First-principles data

titanium monosilicide (TiSi) (Cmmm, orthorhombic); GGA-PBEsol; frequency of the lowest Γ-point optical mode (negative values denote imaginary frequencies): 151.9 1/cm
Hf2SnV2S10 (P-3m1); r²SCAN+rVV10; enthalpy of formation: -1.26 eV atom⁻¹
silicon tetrahydride (SiH₄) (C2/c, monoclinic); HSE06+D3; computed band gap E_g: 7.56 eV
Fe7Al2 (P-3m1); PBEsol+SOC; total magnetic moment per atom: 1.55 μ_B/atom
CsRbLi₂Cd₂Te₄ (C222, orthorhombic); HSE; volume: 33.8 Å^3/atom
NiAu₇ (I4/mmm, tetragonal); SevenNet-0 (machine-learned potential) (remark: doubtful); Θ_D (elastic): 87.64 K
AuAlTi₂O₆ (P4/mmm, tetragonal), external pressure of 3 GPa; r²SCAN; volume: 10.8 Å^3/atom
BaAu₂VSe₄ (I222, orthorhombic), nonmagnetic calculation; HSE; density of states within about 0.4 eV of the Fermi energy: 0.294 states/eV per atom
Ag3CoCu6Al2 (Cm); HSE03; density of states within about 0.4 eV of the Fermi energy: 0.255 states/eV per atom; near-E_F spin polarization: -3.18 %; largest local spin magnetic moment μ_spin: 2.038 μ_B
Ba₂BiAsO₆ (Fm-3m, cubic); HSE; enthalpy of formation: -2.00 eV atom⁻¹
Ni₄S (I-42m, tetragonal), constrained to the Pd₄S lattice; AM05; density of states within about 0.4 eV of the Fermi energy: 1.556 states/eV per atom; near-E_F spin polarization: -47.25 %; largest local spin magnetic moment μ_spin: 0.414 μ_B
SnMnS₃ (P2₁/m, monoclinic), constrained to the CoMnS₃ lattice; HSE; total magnetic moment per atom: 0.04 μ_B/atom